Computed values

With DFT-r2SCAN, we obtain for Ag at the coincidence interface of Mo(110) with TiN(001) (most stable site, one solute atom per 0.84 nm², matched at 12:10 surface cells, rotated by 26.2°, TiN strained by -1.9% and -4.1%) (remark: an idealized interface, with no sites tried inside the TiN) a shortest Ag-N distance from the solute of 2.27 angstrom, a shortest Ag-Mo distance from the solute of 2.68 angstrom, a shortest Ag-Ti distance from the solute of 2.83 angstrom, a net atomic charge of the Ag solute (Bader) of -0.49 e and a Voronoi volume of the Ag solute of 18.0 Å³.